Simulation summary

When Ca2CrO4 [C2] is calculated with r2SCAN+U, the minimum chromium–oxygen bond distance d_min is 1.83 angstrom and the minimum calcium–oxygen bond distance d_min is 2.26 angstrom. We ran r2SCAN on Bi2MgZrO6 [R3] and found that its minimum zirconium–oxygen bond distance d_min is 2.03 angstrom, its minimum magnesium–oxygen bond distance d_min is 2.07 angstrom and its minimum bismuth–oxygen bond distance d_min is 2.24 angstrom. When V2MoSiO6 [P1] is calculated with r2SCAN+U, the minimum silicon–oxygen bond distance d_min is 1.75 angstrom, the minimum vanadium–oxygen bond distance d_min is 1.93 angstrom and the minimum molybdenum–oxygen bond distance d_min is 2.10 angstrom. When BaPd2Al [R-3m] is calculated with r2SCAN, the minimum palladium–aluminum bond distance d_min is 2.59 angstrom and the minimum barium–palladium bond distance d_min is 3.38 angstrom. When Cs2Na(CO3)2 [R-3m] is calculated with r2SCAN, the minimum carbon–oxygen bond distance d_min is 1.28 angstrom, the minimum sodium–oxygen bond distance d_min is 2.46 angstrom and the minimum cesium–oxygen bond distance d_min is 3.07 angstrom. We ran r2SCAN on Sr2InSnO6 [P2_1/c] and found that its minimum tin–oxygen bond distance d_min is 2.05 angstrom, its minimum indium–oxygen bond distance d_min is 2.14 angstrom and its minimum strontium–oxygen bond distance d_min is 2.52 angstrom. We ran r2SCAN on CaNbPd6 [P4/mmm] and found that its minimum niobium–palladium bond distance d_min is 2.74 angstrom, its shortest Pd–Pd distance is 2.74 angstrom and its minimum calcium–palladium bond distance d_min is 2.83 angstrom. We ran r2SCAN+U+rVV10 on NaCaVCl6 [P-31c] and found that its minimum vanadium–chlorine bond distance d_min is 2.40 angstrom, its minimum calcium–chlorine bond distance d_min is 2.71 angstrom and its minimum sodium–chlorine bond distance d_min is 2.80 angstrom.